Calculated properties

Calculations on ordered Si0.5Sn0.5 (Cc) with DFT (PBEsol) yield a mean distance from the Sn site to its 4 nearest neighbours of 2.701 Å. Calculations on Ge2 Se1 Sn2 Te3 (Cm) (uniaxial strain ε = +0.8% along [001]) with AM05 yield a calculated band gap of 0.44 eV. With DFT (PBEsol), we obtain for BaPb (Cmcm) (+1.6% biaxial strain in the (001) plane) a density of states within about 0.2 eV of the Fermi level of 0.454 states/eV per atom, an energy relative to the unstrained cell of 3.550 meV/atom and a mean in-plane stress, positive in tension of 0.846 GPa. With DFT (PBE), we obtain for Br1 Mo1 N1 (Cmmm) (at 6 GPa) a density of states within about 0.2 eV of the Fermi level of 0.722 states/eV per atom.